First-principles data

diamond cubic Si (Fd3̄m, no. 227), germanium–vacancy complex (Ge_Si–Vac_Si), total magnetic moment 0 μB for q = +2 and 1 μB for q = +1 / DD-r²SCAN + one-dimensional multiphonon theory with HSE06 coupling (remark: such values missed their lab check badly, and real capture can be far faster) / σp(T = 300 K) for direct multiphonon capture of a hole at a defect of charge +1: 5.3e-17 cm²
atomic O adsorbed on Ru(0001) precovered with 1.3 chd per nm², 1.59 nm² cell, chd: 1,3-cyclohexadiene / r²SCAN+rVV10//rev-vdW-DF2 (remark: the same calculation in rev-vdW-DF2 missed its lab check on clean surfaces; the search may have missed a lower arrangement of the layer; the clean surface's cell may differ in width) / adsorption energy relative to that on the clean surface (positive = destabilized): 0.02 eV
α-cristobalite SiO2(101) with 4.9 single silanols per nm², etch step (*O)2SiF2 + CF4(g) → (*O)SiF3 + *OCF3 (CF4 breaking the Si-O back bond; once the site has reacted with 1 HF), 1.63 nm² cell / RPBE//r²SCAN+rVV10 (remark: not checked against measurements) / initial-state adsorption energy Ead (negative for binding): 0.19 eV / ΔE (separated reactants → product): 1.26 eV / reaction energy at the most favourable site found (product relative to separated reactants): 0.98 eV
bare Mo(110), O atom (in CO; bonded to C, and to 2 Mo of the surface) of the adsorbed product of the step CoCp(CO)2 → Co(C5H5)(CO)* + CO*, coverage 0.89 per nm² / r²SCAN ΔSCF on r²SCAN+rVV10 geometries (remark: not checked against measurements; the product may have lower forms) / core-level O 1s binding-energy shift (relative to O bonded to C in gaseous CoCp(CO)2, after adding the adsorbate-free surface's work function): -2.73 eV / initial-state part of the O 1s shift (relative to O bonded to C in gaseous CoCp(CO)2, after adding the adsorbate-free surface's work function): 0.57 eV / final-state (screening) part of the O 1s shift (relative to O bonded to C in gaseous CoCp(CO)2, after adding the adsorbate-free surface's work function): -3.30 eV
wurtzite BeO, carbon on the beryllium site / hybrid DFT (HSE06) (remark: the host's gap may be too narrow) / (0/+2) level relative to the valence band maximum: 4.98 eV / (0/+2) level's depth below the conduction band minimum: 4.59 eV / (-2/0) level relative to the valence band maximum: 5.88 eV / (-2/0) level's depth below the conduction band minimum: 3.69 eV / (-3/-2) level relative to the valence band maximum: 7.13 eV / (-3/-2) level's depth below the conduction band minimum: 2.44 eV
a-Al₂O₃ (7.2 OH/nm²), reaction [C2H3O2]* + HfCl4 → Cl* + [C2H3O2]HfCl3* at a full inhibitor layer of acetic acid (bound by AcOH + OH* → C2H3O2* + H2O; 5.4 per nm²), surface cell area 1.11 nm² / r²SCAN+rVV10 (remark: not checked against measurements; one patch of a glass that a learned potential made; the reference layer relaxed to a lower form; the slab has a lower form) / transition-state energy referenced to the reactants at infinite separation: 0.20 eV / transition-state energy relative to the adsorbed state: 2.08 eV / energy change of reaction from isolated reactants to adsorbed products: 0.19 eV
Si₃N₄, knocked-on nitrogen atom, β-Si₃N₄, 182-atom supercell, T = 0 K, single 56.3 eV recoil event, site not on a 3-fold axis, coordinated by 3 Si, initial velocity along [-0.03 -0.1 0.13 1], 60° from the vector to a bonded atom, Si lying 3.4 Å along and 0.3 Å off the recoil line / DFT (r2SCAN) (remark: not checked against measurements) / max. PE over trajectory frames (perfect lattice taken as zero): 42.04 eV
addition reaction MoO₂F₂ + SiH₄ → MoH(O)(SiH₃O)F₂ in the gas phase / PBE0-D3(BJ)//ωB97X-D3(BJ) (remark: not checked against measurements) / Δ‡H at 298 K (singlet PES, referenced to separated reactants): 64.2 kJ/mol
indium zinc oxide (amorphous, 1 In per 3 Zn), O atom (neighbours Zn at 2.04 Å (which has 4 O), Zn at 2.04 Å (5 O), In at 2.14 Å (6 O), In at 2.16 Å (6 O)), defect-free quenched configuration #3 / HSE06 ΔSCF on r²SCAN geometries (remark: not checked against measurements; a learned potential made the glass) / O 1s XPS binding energy shift vs. the mean over O atoms in the defect-free film: -0.15 eV
BHOC(CF₃)(CHC(CF₃)(O))* → BOC(CF₃)(CHC(CF₃)(O))* + H* on Cu(111) / r²SCAN+rVV10//rev-vdW-DF2 (remark: not checked against measurements) / reaction energy at infinite separation of the adsorbed species: 0.33 eV
amorphous phase of InGaZnO₄ (3 K/ps quench), O atom (bonded to 1 In, 2 Ga and 1 Zn; to 1 In, 1 Ga and 1 Zn without the defect; 3.55 Å from the defect) at an O vacancy (charge 0; the missing O was bonded to 1 In, 1 Ga and 2 Zn; nearest metals Zn at 1.4 Å, Zn at 1.7 Å, In at 2.3 Å, Ga at 2.7 Å and Ga at 3.1 Å) / LAK on r²SCAN geometries (remark: such values missed their lab check; a learned potential made the glass; includes a lasting rearrangement of the glass) / oxygen-17 quadrupolar coupling C_Q: -2.34 MHz
Zr2Si (I4/mcm) / RPBE//rev-vdW-DF2 / harmonic formation enthalpy at 298 K: -0.774 eV/atom
gaseous AlMe2(OPh), name: dimethyl(phenoxo)aluminium / binary-encounter-Bethe (BEB) theory on Hartree-Fock orbitals with an ωB97M-V threshold (remark: not checked against measurements) / total ionisation cross section σ_ion for 70 eV electrons: 22.3 Å² / total ionisation cross section σ_ion for 100 eV electrons: 21.7 Å² / total ionisation cross section σ_ion for 200 eV electrons: 17.2 Å² / total ionisation cross section σ_ion for 500 eV electrons: 10.1 Å² / total ionisation cross section σ_ion for 1000 eV electrons: 6.11 Å²
[Co(C₅H₇O₂)(H₂O)₄]²⁺ dissolved in water, octahedral, quintet, ligand bound by 2 carbonyl O; ligand, in any protonation state: acetylacetonate / ωB97M-V/SMD//B3LYP-D4 with 12 explicit outer waters (remark: a ligand is largely a radical, so the oxidation state is only formal) / total IAO charge on the outer water molecules: 0.43 e
isolated neutral He–Kr atom pair, energy: CM frame, scattering: classical, potential: repulsive part, state: lowest found / scalar-relativistic CCSD(T) (remark: the same calculation in r2SCAN missed its lab check on noble gases' repulsion below 80 eV; less sure, as one determinant describes the pair poorly) / MTCS at 100 eV: 1.64 Å² / MTCS at 300 eV: 0.764 Å² / MTCS at 1000 eV: 0.276 Å² / MTCS at 3000 eV: 0.0969 Å²
the reaction CH2CH* → C2H2* + H* on Rh(111) / harmonic transition-state theory on optB88-vdW//rev-vdW-DF2 (remark: the same calculation in rev-vdW-DF2 missed its lab check on barriers) / log10 of the rate constant of the forward reaction in s⁻¹ at 200 °C: 10.8 / log10 of the rate constant of the forward reaction in s⁻¹ at 300 °C: 11.2 / log10 of the rate constant of the forward reaction in s⁻¹ at 400 °C: 11.5 / log10 of the site-normalized backward rate constant in s⁻¹ at unit coverages, 300 °C: 7.3
bixbyite-structure Y₂O₃(111) fluorinated to 3.1 F per nm², reaction Y* + F* + Hacac(g) → Y(acac)* + HF(g) at a top Y atom (originally bonded to 3 O and 3 F), 1.94 nm² supercell / r²SCAN+rVV10 (remark: not checked against measurements; a state may be metastable) / energy of reaction for ligand uptake: 0.29 eV
gaseous P(SiH3)2, name: bis(silyl)phosphorus / B2GP-PLYP-D3(BJ)//ωB97X-D3(BJ) (remark: not checked against measurements) / vertical IE: 9.15 eV / IP_ad (cation rearranges during geometry optimization): 7.31 eV / electron affinity at the fixed neutral geometry: 2.00 eV / electron affinity E(optimized neutral) − E(optimized anion): 2.26 eV / anion VDE: 2.51 eV
a-TiO₂ (4.1 OH/nm²), MoOCl4 adsorbed, surface cell area 1.46 nm² / transition-state theory on optB88-vdW//r²SCAN+rVV10 (remark: not checked against measurements; one patch of a glass that a learned potential made) / activation energy of non-dissociative desorption at 250 °C (Arrhenius): 1.06 eV / decadic logarithm of the molecular desorption rate constant in s⁻¹ at 150 °C: 5.2 / decadic logarithm of the molecular desorption rate constant in s⁻¹ at 250 °C: 7.6 / decadic logarithm of the molecular desorption rate constant in s⁻¹ at 350 °C: 9.3 / decadic logarithm of the molecular desorption rate constant in s⁻¹ at 450 °C: 10.4
TiAl (P4/mmm), C migration by the interstitial mechanism / DFT (r2SCAN) (remark: not checked against measurements; run without spin, though r2SCAN would give the crystal moments; reaching this path from the most stable site may cost more) / classical (001) in-plane migration barrier (no ZPE): 2.53 eV / (001) in-plane migration barrier with zero-point correction: 2.49 eV
BO adsorbate on TaSi₂(101̄2), Si-terminated / rev-vdW-DF2 / minimum adsorbate–surface B–Ta distance: 2.21 angstrom / minimum adsorbate–surface B–Si distance: 2.27 angstrom / minimum adsorbate–surface O–Si distance: 1.85 angstrom / minimum adsorbate–surface O–Ta distance: 2.32 angstrom / d(B–O) in the adsorbate: 1.37 angstrom
an isolated pair of neutral O and Os atoms, lowest electronic state found, the interaction energy over the bare nuclei's repulsion / scalar-relativistic r²SCAN (remark: not checked against measurements) / screening function χ at an internuclear separation of 0.5 Å: 0.0512 / screening function χ at an internuclear separation of 0.6 Å: 0.0332 / screening function χ at an internuclear separation of 0.7 Å: 0.0212
regular Ge-Ge bonding site near the interface of Ge(001) with GeO₂, 1.1 Å into the Ge from interface 1, total charge 0, reaction: among the atoms of Ge-Ge + NH3, a step that breaks Ge-Ge, Ge-Ge, Ge-N and N-H and forms Ge-H, Ge-N and Ge-H / hybrid DFT (HSE06) (remark: one path at one site in one model; a more direct path may be much lower; not checked against measurements) / apparent reaction barrier measured from the isolated neutral site and gaseous NH₃: 3.30 eV
ZrO₂:In,Ta (12.5 and 12.5 cat%, respectively) in the monoclinic P21/c phase, unstressed, disorder represented by a single Zr₂₄In₄Ta₄O₆₄ quasirandom cell / DFT-LDA (remark: not checked against measurements) / calculated band gap (counting any defect levels): 3.30 eV